compound  symmetry  theory  remark  result
CsCaIrH<sub>6</sub> (cesium calcium iridium hydride)  F-43m  GGA-PBEsol  doubtful: two programs disagree under PBEsol  hole effective mass m<sub>h</sub>* harmonically averaged over directions 7.629 mₑ; single-crystal elastic constant C44 -84.62 GPa
ZrSiC<sub>2</sub>  P3m1  GLLB-SC  -  hole effective mass m<sub>h</sub>* harmonically averaged over directions 0.477 mₑ
AgLiHgSiS<sub>4</sub>  I-4  mTASK  -  hole effective mass m<sub>h</sub>* harmonically averaged over directions 1.363 mₑ
CsZnI<sub>3</sub> (cesium zinc iodide)  Cmc2<sub>1</sub>  MS-B86bl  doubtful  hole effective mass m<sub>h</sub>* harmonically averaged over directions 0.891 mₑ
BaSrCa2Ge2  Pmn21  GGA-PBEsol  doubtful: the gap is so narrow that the bands may be inverted  hole effective mass m<sub>h</sub>* harmonically averaged over directions 0.261 mₑ
MgGe<sub>2</sub>S<sub>2</sub>Se  Immm  mTASK  -  hole effective mass m<sub>h</sub>* harmonically averaged over directions 0.214 mₑ
LaAlB2O6  R-3  r2SCAN+D3(BJ)-ATM  -  hole effective mass m<sub>h</sub>* harmonically averaged over directions 2.405 mₑ
ordered In<sub>0.8</sub>Al<sub>0.2</sub>As  Imm2  mBJ  -  hole effective mass m<sub>h</sub>* harmonically averaged over directions 0.167 mₑ
Ba<sub>2</sub>SiS<sub>2</sub>Se<sub>2</sub>  P2<sub>1</sub>/m  DFT-LDA  doubtful  hole effective mass m<sub>h</sub>* harmonically averaged over directions 0.988 mₑ
B<sub>3</sub>N<sub>2</sub>As  R32  r2SCAN+rVV10  -  hole effective mass m<sub>h</sub>* harmonically averaged over directions 1.017 mₑ
Na<sub>2</sub>In<sub>2</sub>SeTe<sub>3</sub>  C2  optPBE-vdW  -  hole effective mass m<sub>h</sub>* harmonically averaged over directions 0.428 mₑ; G<sub>VRH</sub> 5.78 GPa; VRH Young's modulus 15.90 GPa; Poisson's ratio (Voigt–Reuss–Hill average) 0.374; polycrystalline longitudinal elastic wave velocity v<sub>l</sub> 2.647 km s⁻¹
Sr2SnO2SeS  Cm  GGA-PBEsol  -  hole effective mass m<sub>h</sub>* harmonically averaged over directions 0.985 mₑ; G<sub>VRH</sub> 28.63 GPa; VRH Young's modulus 73.98 GPa; max. Γ phonon freq. (computed cell) 573.9 cm-1; energy of mixing ΔE<sub>mix</sub> (reference states: Sr<sub>2</sub>SnO<sub>2</sub>S<sub>2</sub> and Sr<sub>2</sub>SnO<sub>2</sub>Se<sub>2</sub>, both in space group C2/m) 3.933 meV per atom; Poisson's ratio (Voigt–Reuss–Hill average) 0.292
InGa3P2Sb2  C2  GGA-PBEsol  -  hole effective mass m<sub>h</sub>* harmonically averaged over directions 0.086 mₑ; G<sub>VRH</sub> 35.90 GPa; VRH Young's modulus 90.35 GPa; max. Γ phonon freq. (computed cell) 349.3 cm-1; energy of mixing ΔE<sub>mix</sub> (reference states: In<sub>2</sub>PSb and Ga<sub>2</sub>PSb, both in space group I-42d) 9.271 meV per atom; Poisson's ratio (Voigt–Reuss–Hill average) 0.258
SnZrI4Cl2  P-1  r²SCAN  -  hole effective mass m<sub>h</sub>* harmonically averaged over directions 0.693 mₑ; G<sub>VRH</sub> 8.18 GPa; VRH Young's modulus 20.47 GPa; max. Γ phonon freq. (computed cell) 266.2 cm-1; energy of mixing ΔE<sub>mix</sub> (reference states: SnZrCl<sub>6</sub> and SnZrI<sub>6</sub>, both in space group R-3) 20.01 meV per atom; Poisson's ratio (Voigt–Reuss–Hill average) 0.251
Ca<sub>2</sub>LaTaO<sub>6</sub> (calcium lanthanum tantalum oxide)  C2/m  vdW-DF2  -  hole effective mass m<sub>h</sub>* harmonically averaged over directions 2.362 mₑ
HfSn<sub>2</sub>S<sub>5</sub>Se  P3m1  rVV10  -  hole effective mass m<sub>h</sub>* harmonically averaged over directions 0.318 mₑ; G<sub>VRH</sub> 21.76 GPa; VRH Young's modulus 54.58 GPa; single-crystal elastic constant C11 118.6 GPa; single-crystal elastic constant C12 30.87 GPa
K<sub>2</sub>Pd<sub>2</sub>PtTe<sub>4</sub> (potassium palladium platinum telluride)  C2/m  r²SCAN  -  hole effective mass m<sub>h</sub>* harmonically averaged over directions 0.786 mₑ
NaBZrO<sub>4</sub>  I-4  r²SCAN  -  hole effective mass m<sub>h</sub>* harmonically averaged over directions 2.980 mₑ
SrSnS<sub>2</sub> (strontium tin sulfide)  Cm  GGA-PBEsol  doubtful: the gap is so narrow that the bands may be inverted  hole effective mass m<sub>h</sub>* harmonically averaged over directions 0.100 mₑ
ordered Cs<sub>1.5</sub>Rb<sub>0.5</sub>Se  P-4m2  optPBE-vdW  -  hole effective mass m<sub>h</sub>* harmonically averaged over directions 2.115 mₑ; G<sub>VRH</sub> 4.88 GPa; VRH Young's modulus 13.04 GPa; single-crystal elastic constant C11 19.59 GPa; single-crystal elastic constant C12 11.53 GPa
Mg<sub>3</sub>Y<sub>2</sub>O<sub>6</sub> (magnesium yttrium oxide)  R3m  DFT-LDA  doubtful  hole effective mass m<sub>h</sub>* harmonically averaged over directions 2.401 mₑ
Na<sub>2</sub>MnSnI<sub>6</sub> (sodium manganese tin iodide)  R3  r²SCAN  -  hole effective mass m<sub>h</sub>* harmonically averaged over directions 0.659 mₑ; largest on-site spin moment 4.641 μB
Zr-Au-Al compound ZrAuAl  F-43m  GGA-PBEsol  -  hole effective mass m<sub>h</sub>* harmonically averaged over directions 0.244 mₑ; G<sub>VRH</sub> 57.69 GPa; VRH Young's modulus 150.6 GPa; single-crystal elastic constant C11 191.7 GPa; single-crystal elastic constant C12 97.15 GPa
Ti<sub>3</sub>TeO<sub>5</sub>  P31m  GFN1-xTB (tight binding)  doubtful: it relaxed to a cell whose proportions differ from the given one's by over 8%  hole effective mass m<sub>h</sub>* harmonically averaged over directions 0.864 mₑ